Task: estimate the MS0 result for orthorhombic ZnCdSSe in Pmc21.
Answer: formation energy per atom -0.69 eV per atom

Q: What does hybrid DFT (HSE06) give for monoclinic Fr2Ga2Bi2O in C2/m?
A: The computed minimum direct band gap is 0.619 eV.